Simulation summary

formula; case; method; remark; energy relative to the wurtzite phase [meV per formula unit]
layered hexagonal (held flat) Ga0.75Sc0.25N with compensating vacancies on 4.17% of the cation sites and compensating vacancies on 4.17% of the N sites; unstressed, disorder represented by a single Ga34Sc12N46 quasirandom cell; DFT (r2SCAN); not checked against measurements; 285.7
Al0.67Sc0.33N with 2.08% cation-site Gd doping in the layered-hexagonal (h-BN-type) phase, layers held planar; unstressed, disorder represented by a single Al31Sc16GdN48 quasirandom cell; DFT (r2SCAN); not checked against measurements; 93.0
rock salt Al0.67Sc0.33N with Lu on 12.5% of the cation sites; stress-free, one quasi-random Al26Sc16Lu6N48 cell; DFT (r2SCAN); the same calculation in r2SCAN+rVV10 missed its lab check; 141.3
Al0.67Sc0.33N with 4.17% cation-site Lu doping in the layered-hexagonal (h-BN-type) phase, layers held planar; unstressed, disorder represented by a single Al30Sc16Lu2N48 quasirandom cell; DFT (PBEsol); not checked against measurements; 42.9
Al0.75Sc0.25N, layered hexagonal, buckling suppressed by constraint, Hf dopant on 12.5% and compensating V_cation on 4.17% of cation sites; unstressed, disorder represented by a single Al28Sc12Hf6N48 quasirandom cell; DFT (PBEsol); not checked against measurements; 33.4
Ca/Hf co-doped zinc-blende AlN (4.17% Ca and 4.17% Hf, as fractions of cation sites); unstressed, disorder represented by a single Al44Ca2Hf2N48 quasirandom cell; DFT (LDA); not checked against measurements; 68.4
Al0.83Sc0.17N with 8.33% cation-site Ga doping in the layered-hexagonal (h-BN-type) phase, layers held planar; unstressed, disorder represented by a single Al36Sc8Ga4N48 quasirandom cell; DFT (LDA); not checked against measurements; 129.7
nonpolar layered hexagonal Al0.75Sc0.25N with its layers held flat and magnesium substituting for 2.08% of the cations and oxygen for 2.08% of the anions; unstressed, disorder represented by a single Al35Sc12MgN47O quasirandom cell; DFT (LDA); not checked against measurements; 66.6
B/Lu co-doped zinc-blende AlN (8.33% B and 8.33% Lu, as fractions of cation sites); unstressed, disorder represented by a single Al40B4Lu4N48 quasirandom cell; r2SCAN+rVV10; not checked against measurements; 48.5
zinc blende Al0.75Sc0.25N with Ti on 12.5% of the cation sites and compensating vacancies on 4.17% of the cation sites; stress-free, one quasi-random Al28Sc12Ti6N48 cell; DFT (PBEsol); not checked against measurements; 114.3
rock salt AlN with Ti on 4.17% of the cation sites and C on 4.17% of the anion sites; stress-free, one quasi-random Al46Ti2C2N46 cell; DFT (LDA); the same calculation in r2SCAN+rVV10 missed its lab check; 173.2
Ca/Zr co-doped zinc-blende Al0.75Sc0.25N (4.17% Ca and 4.17% Zr, as fractions of cation sites); unstressed, disorder represented by a single Al32Sc12Zr2Ca2N48 quasirandom cell; DFT (r2SCAN); not checked against measurements; 125.1
AlN with 37.5% cation-site Sc doping in the layered-hexagonal (h-BN-type) phase, layers held planar; unstressed, disorder represented by a single Al30Sc18N48 quasirandom cell; DFT (PBEsol); not checked against measurements; 22.2
Mg/Hf co-doped zinc-blende GaN (8.33% Mg and 8.33% Hf, as fractions of cation sites); unstressed, disorder represented by a single Ga40Mg4Hf4N48 quasirandom cell; HSE06 on r2SCAN+rVV10 geometries; not checked against measurements; 23.2
GaN with 8.33% cation-site Er doping in the layered-hexagonal (h-BN-type) phase, layers held planar; unstressed, disorder represented by a single Ga44Er4N48 quasirandom cell; DFT (PBEsol); not checked against measurements; 393.6
In-doped zinc-blende GaN (50% of cations replaced); unstressed, disorder represented by a single Ga24In24N48 quasirandom cell; DFT (LDA); not checked against measurements; 10.1
zb-GaN supercell whose cation sublattice is 4.17% magnesium and whose anion sublattice is 4.17% oxygen; unstressed, disorder represented by a single Ga46Mg2N46O2 quasirandom cell; DFT (LDA); not checked against measurements; 13.3
Gd-doped zinc-blende AlN (8.33% of cations replaced); unstressed, disorder represented by a single Al44Gd4N48 quasirandom cell; r2SCAN+rVV10; not checked against measurements; 55.9
rock-salt AlN doped with 8.33 at.% Cr (cation basis); unstressed, disorder represented by a single Al44Cr4N48 quasirandom cell; DFT (r2SCAN); "the same calculation in r2SCAN+rVV10 missed its lab check; an electronic state is unsure"; 188.1
rock salt Al0.67Sc0.33N with Mg on 8.33% of the cation sites and O on 8.33% of the anion sites; stress-free, one quasi-random Al28Sc16Mg4N44O4 cell; r2SCAN+rVV10; this method missed its lab check; 73.1
rs-GaN with 4.17 cation% Li and 8.33 cation% Zr; unstressed, disorder represented by a single Ga42Zr4Li2N48 quasirandom cell; r2SCAN+rVV10; this method missed its lab check; 669.2
Si-substituted GaN in the zinc blende structure, 12.5% of cation sites, charge-balanced by empty cation sites (4.17% of cation sites); unstressed, disorder represented by a single Ga40Si6N48 quasirandom cell; r2SCAN+rVV10; not checked against measurements; 13.8
Mg/Hf co-doped zinc-blende AlN (25% Mg and 25% Hf, as fractions of cation sites); unstressed, disorder represented by a single Al24Mg12Hf12N48 quasirandom cell; DFT (r2SCAN); not checked against measurements; 91.5
calcium and zirconium co-doped AlN, hexagonal BN-like polymorph with planarity enforced, 25% and 25% of cation sites respectively; unstressed, disorder represented by a single Al24Ca12Zr12N48 quasirandom cell; DFT (LDA); not checked against measurements; 63.9
rock-salt AlN doped with 25 at.% Y (cation basis); unstressed, disorder represented by a single Al36Y12N48 quasirandom cell; r2SCAN+rVV10; this method missed its lab check; 379.2
Gd-doped zinc-blende GaN (33.3% of cations replaced); unstressed, disorder represented by a single Ga32Gd16N48 quasirandom cell; HSE06 on r2SCAN+rVV10 geometries; not checked against measurements; 69.0
layered hexagonal (held flat) Al0.83Sc0.17N with Ga on 16.7% of the cation sites; stress-free, one quasi-random Al32Sc8Ga8N48 cell; DFT (LDA); not checked against measurements; 164.4
zinc blende Al0.67Sc0.33N with Be on 2.08% of the cation sites and O on 2.08% of the anion sites; stress-free, one quasi-random Al31Sc16BeN47O cell; r2SCAN+rVV10; not checked against measurements; 104.9
La-doped zinc-blende Al0.83Sc0.17N (8.33% of cations replaced); unstressed, disorder represented by a single Al36Sc8La4N48 quasirandom cell; DFT (r2SCAN); not checked against measurements; 68.0
Ga0.75Sc0.25N with 2.08% cation-site Y doping in the layered-hexagonal (h-BN-type) phase, layers held planar; unstressed, disorder represented by a single Ga35Sc12YN48 quasirandom cell; r2SCAN+rVV10; not checked against measurements; 257.8
cubic rock salt Al0.83Sc0.17N:O (O on 6.25% of anion sites) with compensating cation vacancies on 2.08% of cation sites; unstressed, disorder represented by a single Al39Sc8N45O3 quasirandom cell; r2SCAN+rVV10; this method missed its lab check; 186.5
Zn0.67Mg0.33O, layered hexagonal, buckling suppressed by constraint, Ga dopant on 12.5% and compensating V_cation on 6.25% of cation sites; unstressed, disorder represented by a single Zn23Mg16Ga6O48 quasirandom cell; HSE06 on r2SCAN+rVV10 geometries; not checked against measurements; 25.5